First-principles data

threefold-coordinated Si atom bonded to two N and one O, close to the Si₄O₅N₂/Si(001) interface, 1.9 Å into the amorphous Si4O5N2 from interface 1, total charge 0, reaction: Si• + H2O → Si-OH + H
functional: r2SCAN meta-GGA
remark: one path at one site in one model; an end point may not be fully relaxed; more than one step, with one saddle converged; the path dips below its start; not checked against measurements
forward barrier: 0.55 eV

intact Si–O bond close to the interface between amorphous SiO₂ and the amorphous InGaZnO₄ beneath it (model 2), 2.1 Å into the amorphous SiO2 from interface 1, total charge 0, reaction: Si-O + H2O → Si-OH + H-O
functional: HSE06 hybrid DFT
remark: one path at one site in one model; may include a change elsewhere in the stack; not checked against measurements
forward barrier: 1.61 eV
reverse barrier: 1.05 eV
reaction energy (final less initial state): 0.56 eV